According to HSE06, Sn on Y's site in cubic Y2O3 (space group Ia-3) (on the Y site with 6 O neighbours at a mean 2.28 Å, net spin 0 μB at charge -1 and 1 μB at charge -2) (remark: one charge is never the lowest (negative U); such energies were too low in their lab check) has a vertical photoionisation energy for electron release from charge state -2 of 1.70 eV. According to r2SCAN, the O vacancy adjacent to W at the Hf position in monoclinic HfO2 (space group P21/c) (on the O site with 4 Hf neighbours at a mean 2.20 Å, net spin 2 μB at charge 0 and 3 μB at charge -1, in a metastable form at charge -1) (remark: such energies were too low in their lab check) has a vertical photoionisation energy for electron release from charge state -1 of 0.97 eV.